First-principles data

Mg4Ir2GeSi (P-6m2) was studied in PBEsol, where its density of states within about 0.2 eV of the Fermi energy equals 0.254 states/eV per atom, its G_VRH equals 67.82 GPa, its E_Hill equals 169.7 GPa, its C11 equals 249.4 GPa, its C12 equals 121.1 GPa and its C13 equals 47.78 GPa. Within r²SCAN, the (11-20) facet of In5N3P2 (R3m) (film 5.6 angstroms in thickness) is found to have a VBM depth below vacuum of 5.19 eV. Within PBEsol, the (11-20) facet of MnCoGe (manganese cobalt germanide) (P63/mmc) (film 6.0 angstroms in thickness) is found to have a mean distance to the closest neighbouring atom of 2.410 Å, a slab thickness d between the centres of the outermost atoms of 4.398 Å and a smallest interatomic separation of 2.335 Å. Within LDA, the (110) surface of SrCaAuN (Cmcm) (10.8 Å film) is found to have a conduction band minimum below the vacuum level of 2.65 eV. A neutral Ti antisite on the Cr site (Ti_Cr) in Ti2Cr2C3N (R-3m) (32-atom host supercell) was studied in r²SCAN, where its density of states within about 0.4 eV of the Fermi energy equals 0.460 states/eV per atom. Within PBEsol, LaAuZn2Ge (lanthanum gold zinc germanide) (I4mm) is found to have a lowest zone-center optical phonon frequency (negative if imaginary) of 62.96 cm^-1. Sc25Cd2N27 (scandium cadmium nitride) (R-3m) (far configuration) was studied in r²SCAN+rVV10, where its density of states within about 0.4 eV of the Fermi energy equals 0.218 states/eV per atom. Within PBEsol, a neutral native Cl interstitial (Cl_i) in RbCuCl3 (rubidium copper trichloride) (C2/c) (40-atom host supercell) (remark: doubtful) is found to have a net magnetic moment of the simulation cell (spin only) of 6.966 μB. The (110) surface of HfZr3NbN5 (I4mm) (9.0 Å film) was studied in optPBE-vdW (remark: doubtful: the cells may differ in a second way, such as a distortion that only some of them made, so their differences needn't come from the stated change), where its density of states within about 0.2 eV of the Fermi energy equals 0.308 states/eV per atom. Within PBEsol, Ba2Pt (R-3m) is found to have a mean atomic volume of 42.5 Å³ per atom. A neutral Ir antisite on the Mg site (Ir_Mg) in intermetallic MgIrZn (C2/m) (36-atom simulation cell, with respect to the elemental phases) was studied in PBEsol, where its formation energy E_f equals 1.89 eV. The (110) facet of intermetallic Ti3Pd2 (P4/mmm) (film 4.0 angstroms in thickness) was studied in r²SCAN, where its mean distance to the closest neighbouring atom equals 2.648 Å, its slab thickness d between the centres of the outermost atoms equals 1.999 Å and its smallest interatomic separation equals 2.630 Å.